Calculated properties

Formula & Symmetry & Theory & Result \\
\hline
C$_{14}$H$_{16}$N$_2$O$_3$ & P$\bar{1}$ & r2SCAN+rVV10 & electron mass (at 6° from c) 3.0 m_e; electron mass (at 25° from the normal to the ac plane) 12 m_e; electron mass (at 3° from the normal to the bc plane) 38 m_e \\
Ca2MgBi2 & Cmc21 & r2SCAN+rVV10 & electron mass (along a) 0.13 m_e; electron mass (along c) 0.83 m_e; electron mass (along b) 0.90 m_e \\
Ca$_3$PbS$_4$ & Pmmm & r²SCAN & electron mass (along a) 0.43 m_e; electron mass (along c) 0.46 m_e; electron mass (along b) 0.78 m_e \\
CaGa$_4$O$_8$Sr & Imm2 & r²SCAN & electron mass (along b) 0.34 m_e; electron mass (along c) 0.36 m_e; electron mass (along a) 0.43 m_e \\
CoFr$_2$O$_4$Si & Cmc2$_1$ & r2SCAN+U & electron mass (along b) 0.33 m_e; electron mass (along c) 0.40 m_e; electron mass (along a) 0.47 m_e \\
Cm2PoO2 & I4/mmm & r²SCAN & electron mass (in the ab plane) 1.8 m_e; electron mass (along c) 20 m_e \\
Dy$_4$O$_{12}$Zr$_3$ & P$\bar{1}$ & r²SCAN & electron mass (at 12° from [011]) 1.2 m_e; electron mass (at 17° from [01−1]) 1.4 m_e; electron mass (at 16° from a) 6.2 m_e \\
C4H5LiO6 & P21 & r2SCAN+rVV10 & electron mass (at 6° from c) 2.0 m_e; electron mass (at 6° from the normal to the bc plane) 29 m_e; electron mass (along b) 30 m_e \\
MoO$_6$Sr$_3$ & R$\bar{3}$ & r²SCAN & electron mass (in the ab plane) 1.9 m_e; electron mass (along c) 2.4 m_e \\
O$_8$Tc$_2$Zn & P$\bar{3}$m1 & r2SCAN+rVV10 & electron mass (in the ab plane) 5.2 m_e; electron mass (along c) 3.9 m_e \\
H$_2$PSe$_2$Tl & C2/m & r2SCAN+rVV10 & electron mass (along b) 0.36 m_e; electron mass (at 17° from the normal to the bc plane) 0.39 m_e; electron mass (at 17° from c) 0.59 m_e \\
AlBiCu$_2$Se$_4$ & I$\bar{4}$2m & r2SCAN+rVV10 & electron mass (in the ab plane) 0.50 m_e; electron mass (along c) 1.9 m_e \\
BaNiTeO6 & P312 & r2SCAN+U & electron mass (in the ab plane) 1.8 m_e; electron mass (along c) 4.5 m_e \\
F$_6$NaSiTl & P312 & r²SCAN & electron mass (in the ab plane) 0.89 m_e; electron mass (along c) 1.4 m_e \\
Al19CrO30 & P1 & r2SCAN+U & electron mass (at 6° from the normal to the ac plane) 8.5 m_e; electron mass (at 3° from a) 29 m_e \\
Ba4ScU3O12 & C2/m & r2SCAN+U & electron mass (along b) 2.2 m_e; electron mass (along a) 2.2 m_e \\
AlCrO$_8$W$_2$ & P2/c & r2SCAN+U & electron mass (at 7° from c) 1.5 m_e; electron mass (along b) 4.7 m_e; electron mass (at 7° from the normal to the bc plane) 15 m_e \\
CdGeAsP & Cc & r²SCAN & electron mass (at 10° from the normal to the ab plane) 0.058 m_e; electron mass (at 10° from a) 0.074 m_e; electron mass (along b) 0.074 m_e \\
C$_4$H$_6$O$_2$S$_2$ & P$\bar{1}$ & r2SCAN+rVV10 & electron mass (at 13° from [1−10]) 3.2 m_e; electron mass (at 13° from c) 12 m_e; electron mass (at 10° from [110]) 36 m_e \\
CrO$_{12}$SbSe$_4$ & P2$_1$/c & r2SCAN+U & electron mass (at 16° from [10−1]) 0.86 m_e; electron mass (along b) 0.97 m_e; electron mass (at 16° from [101]) 2.9 m_e \\
Cu3(PO4)2 & P21/c & r²SCAN & electron mass (at 6° from a) 9.8 m_e; electron mass (at 6° from the normal to the ab plane) 25 m_e; electron mass (along b) 46 m_e \\
FeO$_8$S$_2$Tl & R$\bar{3}$ & r2SCAN+U & electron mass (in the ab plane) 9.6 m_e \\
HgS$_4$SiSr & Ama2 & r2SCAN+rVV10 & electron mass (along c) 0.68 m_e; electron mass (along b) 2.2 m_e; electron mass (along a) 7.1 m_e \\
Gd$_4$O$_7$S$_3$Si$_2$ & I4$_1$/amd & r²SCAN & electron mass (in the ab plane) 48 m_e \\
Fr2SiS4 & C2/m & r2SCAN+rVV10 & electron mass (along b) 1.5 m_e; electron mass (at 8° from the normal to the bc plane) 1.8 m_e; electron mass (at 8° from c) 6.5 m_e \\
C$_{20}$H$_{12}$Cl$_4$N$_2$O$_2$ & P$\bar{1}$ & r2SCAN+rVV10 & electron mass (at 2° from [10−1]) 1.1 m_e; electron mass (at 5° from [1−11]) 5.0 m_e; electron mass (at 16° from [110]) 8.9 m_e \\
Na$_2$Rb$_2$STe & P4mm & r2SCAN+rVV10 & electron mass (in the ab plane) 0.30 m_e; electron mass (along c) 0.26 m_e \\
AsBa & P$\bar{6}$2m & r2SCAN+rVV10 & electron mass (in the ab plane) 0.93 m_e; electron mass (along c) 0.13 m_e \\
Br$_6$KPbV & P$\bar{3}$1c & r2SCAN+U+rVV10 & electron mass (in the ab plane) 12 m_e; electron mass (along c) 48 m_e \\
NiFeS4 & P21/c & r²SCAN & electron mass (along b) 1.2 m_e; electron mass (at 20° from [101]) 1.2 m_e; electron mass (at 20° from [10−1]) 1.6 m_e \\
CaF$_6$FeMn & P4$_2$nm & r2SCAN+U & electron mass (in the ab plane) 0.59 m_e; electron mass (along c) 0.53 m_e \\
Bi$_2$CdHfO$_6$ & R3 & r²SCAN & electron mass (in the ab plane) 0.99 m_e; electron mass (along c) 0.64 m_e \\